{"formula": "cubic IrNi3", "sg": "No. 221", "xc": "r2SCAN", "calculated band gap [eV]": 0.00}
{"formula": "orthorhombic BeCdSeTe", "sg": "No. 25", "case": "+1.5% strain along the [001] axis, no transverse cell relaxation", "xc": "HSE06", "calculated band gap [eV]": 1.76}